Computed values

compound & space group & system & theory & remark & result \\
\hline
CoPt2Sc3 & P4/mmm & under biaxial strain of -0.75% in the (001) plane & OFR2 & doubtful & spin polarisation near the Fermi level 1.55 %; largest spin moment on one atom 1.065 μB \\
CsIrF6 & R-3m & +0.75% uniaxial strain along [0001] & PBEsol & - & spin polarisation near the Fermi level -100 %; largest spin moment on one atom 1.234 μB; energy relative to the unstrained cell -0.097 meV/atom; uniaxial stress, positive in tension 0.199 GPa \\